First-principles data

reaction Rh(C2H4)2Cp(g) + 5/4 CH3CH2OH(g) → Rh(s) + 5/4 CH2CO(g) + 9/2 C2H4(g) by RPBE//rev-vdW-DF2 (remark: this method missed its lab check, putting depositions too far uphill) -> electronic energy of reaction 2.08 eV, Gibbs free energy of reaction at 200 °C and 1 bar partial pressure of each gas -1.02 eV, Gibbs free energy of reaction at 300 °C and 1 bar partial pressure of each gas -1.59 eV, Gibbs free energy of reaction at 400 °C and 1 bar partial pressure of each gas -2.16 eV
the reaction Ru(C6H6)(chd)(g) + 5 H2(g) → Ru(s) + 6 C2H4(g), chd: 1,3-cyclohexadiene by rev-vdW-DF2 (remark: this method missed its lab check, putting depositions too far uphill) -> electronic energy of reaction 0.36 eV, Gibbs free energy of reaction at 200 °C and 1 bar partial pressure of each gas -0.12 eV, Gibbs free energy of reaction at 300 °C and 1 bar partial pressure of each gas -0.34 eV, Gibbs free energy of reaction at 400 °C and 1 bar partial pressure of each gas -0.54 eV